Compound & Symmetry & System & Method & Result \\
\hline
Cd$_{2}$Al$_{2}$O$_{5}$ & Cc & gap: HSE06, wavelength: 589, thickness: 500 & an independent-particle absorption spectrum (r2SCAN, shifted to HSE06's gap) & computed height of the onset of absorption above the band gap 0.65 eV; refractive index at 589 nm 1.93; birefringence at 589 nm 0.006 \\
HfNi4Cu & F-43m & - & DFT-r2SCAN & density 10.82 g/cm³; energy above competing phases -12 meV/atom; cohesive energy 5.16 eV/atom; states at Fermi level 0.59 per eV per atom \\